Calculated properties

Crystal & Space group & Functional & Result \\
\hline
orthorhombic K2HfTeSe2 & Cmcm & r2SCAN+rVV10 & c-axis electron effective mass 0.22 m0; me* along a 1.6 m0; conduction-band effective mass along b 5.8 m0 \\
tetragonal YPaV2O8 & I-4m2 & r2SCAN with spin–orbit coupling & spin magnetization μ₀M 0.14 T \\
orthorhombic Nb3Mn & Cmcm & DFT-r2SCAN & magnetization M 0.0 μB/atom \\
tetragonal ScMgPd4Ga2 & P4/mmm & DFT-r2SCAN & 4p-projected electron count per Ga site in the occupied bands 2.5; Ga 4p-band center vs. EF (occupied states) -3.32 eV \\
hexagonal CaSe (calcium monoselenide) & P6_3/mmc & r2SCAN+rVV10 & E(VB) − E(VB−1) 0.00 eV \\
tetragonal MgZn12 & I4/mmm & DFT-r2SCAN & R(450 nm) 82 %; R(550 nm) 81 %; R(633 nm) 80 %; R(650 nm) 80 % \\
triclinic CaMn2(P2O7)2 & P1 & r2SCAN+U & minimum phosphorus–oxygen bond distance d_min 1.45 Å; minimum manganese–oxygen bond distance d_min 1.85 Å; minimum calcium–oxygen bond distance d_min 2.18 Å \\
hexagonal Cs6BaO4 & P6_3mc & r2SCAN+rVV10 & average Bader charge of Cs 0.74 e; average Bader charge of Ba 1.37 e; average Bader charge of O -1.46 e \\
monoclinic C8H16FeN4Na2O4S2 & P2_1/c & r2SCAN+rVV10 & modulus of rigidity (G) 13.5 GPa; modulus of elasticity in tension 34.2 GPa; Poisson's ratio σ 0.27; density 1.79 g cm⁻³; hydrostatic bulk modulus 24.1 GPa; universal anisotropy 0.37 \\
C15 GdFe2 & - & DFT-r2SCAN & average Bader charge of Gd 1.13 e; average Bader charge of Fe -0.57 e \\
trigonal Eu8(CN)(CN2)3I9 & P3m1 & r2SCAN+rVV10 & unsigned on-site spin magnetic moment (Eu, w/ SOC) 6.73 μB; net spin moment μS from a spin-orbit calculation 55.84 μB per formula unit \\
hexagonal Zr6RhAs2 & P-62m & DFT-r2SCAN & bandwidth of hyperbolic dispersion 0.00 eV; mean interband ε″ (800–2500 nm) 37 \\
Li3Ta12O31 & Pm & DFT-r2SCAN & E_f -3.0 eV per atom \\
trigonal PdSnF6 & P-31c & DFT-r2SCAN & electron DOS effective mass 12 m0; effective density of states in the conduction band at room temperature 1.1e+21 cm⁻³; energy offset of the next same-spin conduction band 0.10 eV; effective mass of holes 20 m0; hole DOS mass mdh 20 m0; Nv at room temperature 2.2e+21 cm⁻³ \\
orthorhombic ZrRhAs & Pnma & DFT-HSE06 & calculated bandgap 0.0 eV \\
YZnSbO & P4/nmm & DFT-r2SCAN & modulus of rigidity (G) 30.5 GPa; modulus of elasticity in tension 80.4 GPa; Poisson's ratio σ 0.32; density 6.22 g cm⁻³; hydrostatic bulk modulus 72.5 GPa; universal anisotropy 1.9 \\
monoclinic Ba6BiTe2I3 & C2/m & r2SCAN+rVV10 & maximum ρλ over the transport axes 36.9 ×10⁻¹⁶ Ω m² \\
Cs7Fe4S8 & Cc & r2SCAN+rVV10 & μ_0M_s 0.14 T \\
monoclinic Zn2CoCl6 & C2/c & r2SCAN+U+rVV10 & 3d-projected electron count per Zn site in the occupied bands 10; Zn 3d-band center vs. VBM (occupied states) -5.11 eV; 3d-projected electron count per Co site in the occupied bands 7.2; Co 3d-band center vs. VBM (occupied states) -2.74 eV; 3p-projected electron count per Cl site in the occupied bands 5.6; Cl 3p-band center vs. VBM (occupied states) -1.77 eV \\
tetragonal BaAc2ZnO5 & I4/mcm & DFT-r2SCAN & ratio of bulk modulus to shear modulus 2.02; longitudinal speed of sound 4.67 km/s; transverse wave speed cT 2.55 km/s; vm 2.84 km/s; ΘD 333 K; κL,min 0.84 W/m-K \\
monoclinic Rb5InS4 & P2_1/m & r2SCAN+rVV10 & E_f -1.2 eV per atom \\
orthorhombic MnCO3 (manganous carbonate) & Pnma & r2SCAN+U & electron DOS effective mass 2.0 m0; effective density of states in the conduction band at room temperature 7.3e+19 cm⁻³; energy offset of the next same-spin conduction band 0.09 eV; effective mass of holes 2.4 m0; hole DOS mass mdh 2.4 m0; Nv at room temperature 9.3e+19 cm⁻³ \\
hexagonal Sc3CoAl3Sn2 & P-62m & DFT-r2SCAN & minimum cobalt–aluminum bond distance d_min 2.55 Å; minimum scandium–cobalt bond distance d_min 2.63 Å; minimum aluminum–tin bond distance d_min 2.80 Å \\
hexagonal ScZrGa & P6_3/mmc & DFT-r2SCAN & EFG Vzz (Sc) 2.28 ×10²¹ V/m²; η of the EFG at Sc 0.02; modulus of the scandium nuclear quadrupole coupling e²Qq/h 12.1 MHz; max. NQR freq. (Sc) 2.60 MHz; EFG Vzz (Zr) -2.67 ×10²¹ V/m²; η of the EFG at Zr 0.08 \\